MACE-MPA-0 (machine-learned potential) run on Zr₄NiSi₄ (zirconium nickel silicide) in C2/m, neutral vacant Si site (9-fold site), 27-site supercell, all Δμ = 0 relative to the elemental phases finished: defect formation energy = 2.60 eV
r2SCAN+SOC run on Y₈As₃Te₄Se in R3̄m, neutral vacant As site, 32-site supercell, all Δμ = 0 relative to the elemental phases (remark: doubtful: it includes the strain energy of another functional's geometry) finished: defect formation energy = 4.55 eV
SCAN+rVV10 run on Fe₉Co₂Pt intermetallic in P4/mmm, neutral Pt-on-Fe antisite (next to 4 Co and 10 Fe), 24-site supercell, all Δμ = 0 relative to the elemental phases (remark: doubtful: it includes the strain energy of another functional's geometry) finished: defect formation energy = -0.69 eV
WC run on Cd₃SnTe₄ (cadmium tin telluride) in I4̄2m, neutral Cd-on-Sn antisite, 32-site supercell, all Δμ = 0 relative to the elemental phases (remark: doubtful: it includes the strain energy of another functional's geometry) finished: defect formation energy = -0.82 eV